Calculated properties

Formula & Symmetry & Case & Method & Result \\
\hline
Nb3AlC & Cmcm & (001) surface & PBEsol & E$_{surf}$ 2.6 J/m2 \\
Co2 Ga2 Ge1(02-21) surface & P-3m1 & spin polarisation off & r²SCAN+rVV10 & E$_{surf}$ 1.8 J/m2 \\
Bi4 Pb5(11-1) surface & C2/m & - & r²SCAN+rVV10 & E$_{vac}$ − E$_F$ 3.9 eV \\
Ge2 In1 Pd7(103) surface & I4/mmm & - & r2SCAN & E$_{surf}$ 1.3 J/m2 \\